amorphous HfO2 film surface with an areal OH density of 6.7/nm², reaction O-H* + Hf(MeCp)2Me2 → O-Hf(MeCp)Me2* + MeCpH (Hf(MeCp)2Me2 = dimethylbis(methylcyclopentadienyl)hafnium) at a full inhibitor layer of acetylacetone (enol) (bound by Hacac + OH* → C5H7O2* + H2O; 3.3 per nm²), less one molecule per cell,, 1.19 nm² cell, gas at 10 Pa; transition-state theory on rev-vdW-DF2//r2SCAN+rVV10 (remark: not checked against measurements; from a constrained structure, not a true saddle; one patch of a glass that a learned potential made; the final products' energy is unknown; with estimated vibrations); log10 of the net turnover frequency in s⁻¹ at 150 °C, neglecting competing reactions -44.4; log10 of the net turnover frequency in s⁻¹ at 250 °C, neglecting competing reactions -36.4; log10 of the net turnover frequency in s⁻¹ at 350 °C, neglecting competing reactions -31.0